First-principles data

At the SevenNet-l3i5 (machine-learned potential) level, the (100) face of monoclinic ordered Mg0.6Zn0.4O [C2/m, monoclinic] (slab thickness = 4.3 Å) shows a γ_surf of 2.19 J/m2.
At the PET-OMAD-S (machine-learned potential) level, the (11-20) surface of MoP [P-6m2] (4.8 Å film) shows a γ_surf of 2.48 J/m2.
At the PBE+D3(BJ) level, orthorhombic WMoSe2Te2 [Pmn21, orthorhombic] (remark: without LO-TO splitting) shows a highest-frequency Γ mode without LO–TO splitting of 298 cm⁻¹.
At the DFT-HSE06 level, the (001) surface of diamond-cubic Ge [Fd-3m] (8.6 Å film, hydrogen-capped) shows a calculated energy gap of 1.82 eV.
According to r2SCAN+D3(BJ), a sheet of monoclinic Sn2ZnO3 [P21/m, monoclinic] (thickness of 2 layers) has a calculated minimum direct band gap of 1.872 eV.
According to DFT-PBE, orthorhombic Ba2SnO4 [Pbam, orthorhombic] has a me* of 0.39 m0.
At the HSE06@PBE level, the (001) face of monoclinic HfO2 (slab thickness = 10.5 Å) shows an ionization potential (IP) of 8.45 eV.
At the LDA (VWN) level, a neutral Si-on-Co antisite in Co3NiSi8 [Pm-3m] (24-atom cell) shows a N(E) within ~0.4 eV of EF of 0.251 states/eV per atom.
At the DFT (LDA) level, a sheet of triclinic Re3Se4Cl [P-1, triclinic] (thickness of 2 layers) (remark: doubtful: it includes the strain energy of another functional's geometry) shows a cleavage energy of 0.25 J/m2.
At the revPBE level, the (100) face of orthorhombic NiGe [Pnma, orthorhombic] (slab thickness = 8.0 Å) shows a N(E) within ~0.2 eV of EF of 0.563 states/eV per atom.
According to DFT-PBE, Hf_Zr in C16 Zr2Ni [I4/mcm, tetragonal] (1 out of 16) has a unit-cell parameter a of 6.497 Å, a c-axis lattice parameter of 5.238 Å, an average distance from the dopant site to its 15 nearest neighbors of 3.155 Å and a lattice volume change on a per-atom basis of -0.141 %.
At the revPBE level, the (100) face of monoclinic TiNbGe2Si2 [C2, monoclinic] (slab thickness = 8.5 Å) shows a WF of 3.96 eV.
According to DFT-r2SCAN, Sb_Ge in trigonal Sn2CGe [P3m1, trigonal] (1 out of 9) (remark: doubtful: it includes the strain energy of another functional's geometry) has a substitution energy E_sub of 0.72 eV.
According to HSE06@PBE, a sheet of InTeI [P21/c] (2 layers) has an ionization potential (IP) of 6.55 eV.
According to PET-MAD-S 1.6 (machine-learned potential), monoclinic ordered PdSi0.25Ge0.75 [Pm, monoclinic] has a compression modulus of 126 GPa.
According to DFT-r2SCAN, Al3Ni2 [R-3m] has a N(E) within ~0.4 eV of EF of 0.631 states/eV per atom.